First-principles data

r²SCAN gives the Mn-Sn compound Mn<sub>3</sub>Sn<sub>2</sub> (Pnma) an average volume of manganese atoms by Bader partitioning of 14.0 Å^3 and an average volume of tin atoms by Bader partitioning of 25.2 Å^3.